At the HSE06@PBE level, the (001) surface of ferruccite (BF4Na) (3.4 Å thin film) shows an ionization energy of 10.95 eV. At the HSEsol level, the (100) surface of rutile-type O2Si (10.5 Å thin film) shows an ionization energy of 10.04 eV. Measurements on O2Si (amorphous) find an ionisation energy of 9.4 eV. At the AM05 level, the (100) surface of ordered Mg0.5Zn0.5O in C2/m, No. 12 (19.3 Å thin film) shows an ionization energy of 4.90 eV. At the PBEsol level, the (11-20) surface of HgZnS2 in P3m1 (7.9 Å film) shows an ionization energy of 5.94 eV. According to HSEsol, the (110) surface of cubic AsGa (8.0 Å thin film) has an ionization energy of 5.42 eV. Experimentally, it has an ionisation energy of 5.5 eV (zinc blende, single crystal, (110) face, cleaved in UHV). According to rVV10, a sheet of MgO6Sn5 in Pmm2, No. 25 (1L) (remark: doubtful: it relaxed to a cell whose proportions differ from the given one's by over 8%) has an ionization energy of 5.47 eV. At the HSE06 level, the (100) surface of KLaTiO4 in P4/nmm (5.7 Å film) shows an ionization energy of 5.18 eV. According to revPBE, the (11-20) surface of ordered Hg0.5Zn0.5Te in R3m, No. 160 (4.5 Å thin film) has an ionization energy of 5.22 eV. According to PBEsol, a neutral vacant Br site (VBr) in a sheet of BaBrI (36-atom simulation cell) (remark: doubtful) has an ionization energy of 3.81 eV. According to revPBE, the (0001) surface of beta-N4Si3 (5.9 Å thin film) has an ionization energy of 5.81 eV. According to PBE, the (11-20) surface of ordered GeS0.5Te0.5 in R3m, No. 160 (4.0 Å thin film) has an ionization energy of 4.89 eV. At the HSE06@PBE level, a sheet of ordered MoS0.25Se1.75 in Cm, No. 8 (2 monolayers) (remark: doubtful) shows an ionization energy of 5.08 eV. According to HSE06@PBE, the (11-20) surface of ordered AlAs0.5Sb0.5 in R3m, No. 160 (8.5 Å thin film) has an ionization energy of 5.37 eV. At the r²SCAN+rVV10 level, a sheet of S4SnZr in P2/m, No. 10 (3 monolayers) shows an ionization energy of 6.91 eV. According to PBEsol, the (110) surface of zinc-blende Sn0.5Ge0.5 (H-terminated 11.0 Å slab) has an ionization energy of 4.46 eV. According to PBE, the (100) surface of Cd2Te3Zn in Imm2, No. 44 (4.5 Å thin film) has an ionization energy of 5.31 eV. According to r²SCAN+D3(BJ), the (100) surface of α-MgH2 in P42/mnm (6.8 Å film) has an ionization energy of 6.27 eV. At the LDA level, the (11-20) surface of Cd2ZnS2Se in P3m1 (8.3 Å film) shows an ionization energy of 6.15 eV. At the r2SCAN level, the (100) surface of Al2InSb3 in I-4m2, No. 119 (6.7 Å thin film) shows an ionization energy of 4.98 eV. At the PBEsol level, the (100) surface of ordered In0.5Ga0.5N in Pmn21, No. 31 (5.1 Å thin film) shows an ionization energy of 5.36 eV. At the HSE06 level, the (001) surface of LaYO3 in C2/m (5.7 Å film) shows an ionization energy of 5.75 eV. At the HSE06@PBE level, the (11-20) surface of CdZn2Se3 in P3m1 (4.2 Å film) shows an ionization energy of 6.50 eV. According to PBEsol, P at the Se position (PSe) in a sheet of ordered AlTe0.5Se0.5 (on 1 of 9 sublattice sites) (remark: doubtful) has an ionization energy of 5.22 eV. At the HSE06@PBE level, the (11-20) surface of Li2MoO6Zr in R-3, No. 148 (7.6 Å thin film) shows an ionization energy of 7.90 eV.